crystal & space group & system & theory & remark & result & experimental value \\
\hline
defect chalcopyrite mercury gallium selenide & - & - & DFT (PBE) & - & harmonic mean of the directional hole effective masses 0.250 mₑ & - \\
wurtzite AlN & P63mc & +0.8% uniaxial strain along [0001] & r2SCAN meta-GGA & - & harmonic mean of the directional hole effective masses 0.718 mₑ; E(ε) − E(0) 0.664 meV atom⁻¹; uniaxial stress σ (positive in tension) 2.830 GPa & - \\
In$_6$AlP$_5$As$_2$ & R3m & - & DFT (PBEsol) & - & harmonic mean of the directional hole effective masses 0.101 mₑ & - \\
CdZnS2 & Cm & +1.8% shear strain between [100] and [010] & DFT (PBE) & - & harmonic mean of the directional hole effective masses 0.415 mₑ & - \\
rhombohedral BiFeO3 & R3c & +1.2% biaxial strain in the (0001) plane & DFT (PBEsol) & - & harmonic mean of the directional hole effective masses 3.162 mₑ; maximum site-projected spin moment 3.473 Bohr magnetons; E(ε) − E(0) 3.322 meV atom⁻¹; mean in-plane normal stress in the tension-positive convention 3.644 GPa & unstrained BiFeO3 (perovskite, R3c): ordered moment 3.7 μB (for Fe, neutron diffraction) \\
Al3PAs2 & I-4m2 & - & DFT (PBE) & - & harmonic mean of the directional hole effective masses 0.267 mₑ; G$_{VRH}$ 42.13 GPa; VRH-averaged elastic modulus E 105.8 GPa; C11 136.5 GPa; C12 27.63 GPa & - \\
Sc$_2$Ge$_2$Te$_5$ & P-3m1 & -3.6% uniaxial strain along [0001] & GLLB-SC & - & harmonic mean of the directional hole effective masses 0.240 mₑ & - \\
W2Se3S & - & sheet & DFT (PBE) & - & harmonic mean of the directional hole effective masses 0.446 mₑ & - \\
BaCaTi2O6 & P4/mmm & +1.6% uniaxial strain along [110], other dimensions held & DFT (PBE) & doubtful & harmonic mean of the directional hole effective masses 1.239 mₑ & - \\
ordered Zn$_{0.5}$Hg$_{0.5}$S & R3m & - & GLLB-SC & - & harmonic mean of the directional hole effective masses 0.291 mₑ & - \\
InGaN2 & P3m1 & -1.2% biaxial strain in the (0001) plane & DFT (PBEsol) & doubtful: the gap is so narrow that the bands may be inverted & harmonic mean of the directional hole effective masses 0.156 mₑ & - \\
Mo$_2$SSe$_2$Te & P3m1 & -1.5% biaxial strain in the (0001) plane & DFT (PBEsol) & - & harmonic mean of the directional hole effective masses 1.250 mₑ & - \\